{"formula": "Zr2Nb4Fe7", "sg": "R-3m", "case": "(20-25) surface", "xc": "DFT (r2SCAN)", "work function [eV]": 4.08}
{"formula": "Sr2CoPdO4", "sg": "P4/mmm", "xc": "r2SCAN+U", "calculated band gap [eV]": 0.00}
{"formula": "BiAs (bismuth arsenide)", "sg": "R-3m", "xc": "r2SCAN+rVV10", "density [g/cm³]": 8.20, "cohesive energy [eV/atom]": 2.78, "states at Fermi level [per eV per atom]": 0.081}
{"formula": "BaMn4F11", "sg": "P2_1", "xc": "DFT (r2SCAN)", "density [g/cm³]": 4.21, "energy above competing phases [meV/atom]": 24, "cohesive energy [eV/atom]": 4.67}
{"formula": "Cr3TeSe2", "sg": "Cmcm", "xc": "r2SCAN+rVV10", "density [g/cm³]": 5.97, "energy above competing phases [meV/atom]": 62, "cohesive energy [eV/atom]": 3.74, "states at Fermi level [per eV per atom]": 0.33}
{"formula": "Ti2VGa", "sg": "F-43m", "case": "(310) surface", "xc": "DFT (r2SCAN)", "work function [eV]": 3.69}
{"formula": "VPd5Te2", "sg": "I4/mmm", "xc": "DFT (PBEsol)", "density [g/cm³]": 9.60, "energy above competing phases [meV/atom]": 38, "states at Fermi level [per eV per atom]": 0.56}
{"formula": "GaMoTe2", "sg": "C2/m", "xc": "r2SCAN+rVV10", "density [g/cm³]": 5.36, "energy above competing phases [meV/atom]": 68, "cohesive energy [eV/atom]": 3.79}
{"formula": "Zr4NiSi4", "sg": "C2/m", "xc": "DFT (r2SCAN)", "density [g/cm³]": 5.91, "energy above competing phases [meV/atom]": 0, "cohesive energy [eV/atom]": 6.09, "states at Fermi level [per eV per atom]": 0.38}
{"formula": "MnFeF5", "sg": "Pnma", "case": "(011) surface", "xc": "r2SCAN+U", "remark": "perhaps lowered by a distortion", "surface energy [J/m2]": 0.46}
{"formula": "CaSc2Ni", "sg": "Pmc21", "xc": "DFT (r2SCAN)", "net magnetic moment [μB/atom]": 0.03}
{"formula": "SrIn2GeO6", "sg": "Fdd2", "xc": "DFT (r2SCAN)", "net magnetic moment [μB/atom]": 0.00}
{"formula": "YAg2ScO4", "sg": "R-3m", "case": "no spin", "xc": "DFT (r2SCAN)", "formation energy [eV/atom]": -2.45}
{"formula": "Cd2Sc2O5", "sg": "C2/m", "xc": "r2SCAN+rVV10", "formation energy [eV/atom]": -2.71}
{"formula": "Cu2Co3O5", "sg": "P3m1", "xc": "r2SCAN+U", "shear modulus [GPa]": 63, "Young's modulus [GPa]": 170}
{"formula": "NdCoSi", "sg": "I4_1md", "case": "(110) surface", "xc": "DFT (r2SCAN)", "surface energy [J/m2]": 1.31}